Simulation summary

Q: What does r²SCAN give for tetragonal Al5HfPd4 (P4/mmm)?
A: The density of states at the Fermi level with spin-orbit coupling is 0.35 per eV per atom.

Task: estimate the r²SCAN result for rhombohedral Au4NiSn10 (R-3m).
Answer: density of states at the Fermi level with spin-orbit coupling 0.42 per eV per atom

Q: What does r2SCAN+rVV10 give for LaSnSb (Cmcm)?
A: The density of states at the Fermi level with spin-orbit coupling is 0.44 per eV per atom.

Task: estimate the r²SCAN result for orthorhombic CoGa4IrSc2 (Amm2).
Answer: density of states at the Fermi level with spin-orbit coupling 0.60 per eV per atom

Q: What does r2SCAN+rVV10 give for rhombohedral CaSr3Te8Y3 (R-3m)?
A: The density of states at the Fermi level with spin-orbit coupling is 0.23 per eV per atom.

Q: What does r²SCAN give for tetragonal InLa2Sn2 (P4/mbm)?
A: The density of states at the Fermi level with spin-orbit coupling is 0.55 per eV per atom.

Q: What does r²SCAN give for cubic AlTiVW (F-43m)?
A: The density of states at the Fermi level with spin-orbit coupling is 0.29 per eV per atom and the cohesive energy per atom with spin-orbit coupling (SOC) is 5.34 eV atom⁻¹.

Q: What does r²SCAN give for AmTa4O11 (P6322)?
A: The density of states at the Fermi level with spin-orbit coupling is 0.40 per eV per atom.

Q: What does r²SCAN give for Hf4FeCo (I422)?
A: The density of states at the Fermi level with spin-orbit coupling is 0.75 per eV per atom and the cohesive energy per atom with spin-orbit coupling (SOC) is 5.68 eV atom⁻¹.

Task: estimate the r²SCAN result for hexagonal PPtTb (P-6m2).
Answer: density of states at the Fermi level with spin-orbit coupling 0.39 per eV per atom

Task: estimate the r²SCAN result for orthorhombic Ca3Pd2Sb3 (Cmcm).
Answer: density of states at the Fermi level with spin-orbit coupling 0.26 per eV per atom

Q: What does r²SCAN give for orthorhombic MnPtRuV (Pmmm)?
A: The density of states at the Fermi level with spin-orbit coupling is 1.05 per eV per atom and the cohesive energy per atom with spin-orbit coupling (SOC) is 5.18 eV atom⁻¹.

Task: estimate the r²SCAN result for orthorhombic NiSn4Y2 (Amm2).
Answer: density of states at the Fermi level with spin-orbit coupling 0.37 per eV per atom

Task: estimate the r²SCAN result for monoclinic AlPt3Si5 (C2/c).
Answer: density of states at the Fermi level with spin-orbit coupling 0.16 per eV per atom and cohesive energy per atom with spin-orbit coupling (SOC) 5.28 eV atom⁻¹

Task: estimate the r²SCAN result for orthorhombic Ca3LaPt2 (Pmc21).
Answer: density of states at the Fermi level with spin-orbit coupling 0.68 per eV per atom and cohesive energy per atom with spin-orbit coupling (SOC) 4.20 eV atom⁻¹

Q: What does r²SCAN give for hexagonal Ir12Si7Sr2 (P-6)?
A: The density of states at the Fermi level with spin-orbit coupling is 0.40 per eV per atom.